r²SCAN+rVV10 gives CaPtSn (Pnma) an average volume per atom of 22.1 Å³ per atom.

PBEsol predicts that Li₄Zn₃Ge (P4̄m2) has an average volume per atom of 13.8 Å³ per atom.